Calculated properties

Calculations on the (0001) surface of LaZnAsO in R-3m (ending in Zn over As) with r²SCAN yield a surface energy of 0.51 J m⁻². With r²SCAN, we obtain for a (0001) slab of Al7 Au3 Ca1 in R$\bar{3}$c (a half-occupied layer of Ca termination above 3 Al) a surface energy of 1.37 J m⁻².